First-principles data

Crystal  Symmetry  Case  Theory  Remark  Result  measured
niobium trisulfide-HP(100) surface  -  S termination above S, Nb, 2 S and S and, on the other side, S termination above S, Nb, S, S, S, S and Nb  r²SCAN+rVV10  -  average surface energy 0.46 J/m²; directionally averaged mean tensile surface stress f 0.3 N/m  -
C10H4O4Pb  P-1  (101) surface, ending in O over O and C  r²SCAN+rVV10  -  displacement of surface oxygen atoms away from the middle of the slab -0.96 Å  -
tin sesquioxide (Sn$_{2}$O$_{3}$)  R-3  substitutional N impurity at the O site  HSE06  further charges may be stable  charge-state transition level (+1/-1) referenced to the VBM 0.64 eV; charge-state transition level (+1/-1) under the CBM 2.57 eV  -
NiPdF$_{6}$(0001) surface  R-3  a half layer of Ni termination above 3 F, from the bulk band edges  r²SCAN+U  -  ionization potential (IP) 10.46 eV  -
Ag4MnSb2S6  P21/c  (001) surface, ending in S over Sb  r²SCAN  -  m$_{loc}$ of the uppermost Mn sites 4.38 μ_B  -
polar orthorhombic hafnium oxide  Pca2$_{1}$  substitutional Mg impurity at the Hf site adjacent to a substitutional La impurity at the Hf site  HSE06  -  pairing energy (positive = bound) for (La$_\text{Hf}$-Mg$_\text{Hf}$)$^{-3}$ from La$_\text{Hf}^{-1}$ + Mg$_\text{Hf}^{-2}$ -0.20 eV  -
6H-zinc selenide(11-20) surface  P6$_{3}$mc  ZnSe termination above ZnSe  r²SCAN  -  surface energy σ 0.41 J/m²  ZnSe (F-43m): surface energy 0.6 J/m² ((110) face, fracture energy, fracture experiments)
ordered Mg$_{0.8}$Cd$_{0.2}$S  I-4m2  substitutional Al impurity at the Mg site, crystallographic site 4e at (0, 0, 0.4), synthesis conditions most favoring the defect  r²SCAN with HSE06 band edges  -  E$_{form}$ (E$_{F}$ at midgap) -0.45 eV  -